Calculated properties

With PBEsol on HSE06 geometries, we obtain for a pair made of a F interstitial and Nb incorporated on the Hf sublattice in monoclinic HfO₂ (space group P2₁/c) (charge -2, spin 1, about C1 symmetry, nucleus: Hf with 7 O at 2.07 to 2.23 Å, 3.47 Å from the atom with the most spin) (remark: hardly checked against measurements for such a metal; the isotropic part lacks core polarization) an isotropic ¹⁷⁷Hf hyperfine coupling a of 7.38 MHz and an axial ¹⁷⁷Hf hyperfine coupling b (A∥ = a + 2b) of 0.26 MHz.